DFT results

When ceria (Fm-3m) (fluorite structure, uniaxial tension along [110], all other stress components relaxed) is calculated with r²SCAN (remark: past the first instability in r2SCAN), the bond distance r_Ce–O (bond with the largest elongation, ε_tensile = 15%) is 2.584 Å, the bond distance r_Ce–O (bond with the largest elongation, ε_tensile = 17.5%) is 2.626 Å, the bond distance r_Ce–O (bond with the largest elongation, ε_tensile = 20%) is 2.669 Å, the bond distance r_Ce–O (bond with the largest elongation, ε_tensile = 22.5%) is 2.712 Å, the bond distance r_Ce–O (bond with the largest elongation, ε_tensile = 25%) is 2.756 Å and the bond distance r_Ce–O (bond with the largest elongation, ε_tensile = 27.5%) is 2.801 Å.